1. α-PbF2, mobile electrons: r2SCAN + SOC Seebeck coefficient at 300 K (doping 1e+18 per cm³) -534 μV/K, Seebeck coefficient at 300 K (doping 1e+19 per cm³) -340 μV/K, Seebeck coefficient at 300 K (doping 1e+20 per cm³) -178 μV/K, Seebeck coefficient at 300 K (doping 1e+21 per cm³) -90 μV/K
2. VGa3O7 in R3m, mobile electrons: r2SCAN + SOC (remark: The electrons are so heavy that they may hop rather than move in bands, which the calculation assumes) Seebeck coefficient at 300 K (doping 1e+18 per cm³) -840 μV/K, Seebeck coefficient at 300 K (doping 1e+19 per cm³) -641 μV/K, Seebeck coefficient at 300 K (doping 1e+20 per cm³) -443 μV/K, Seebeck coefficient at 300 K (doping 1e+21 per cm³) -245 μV/K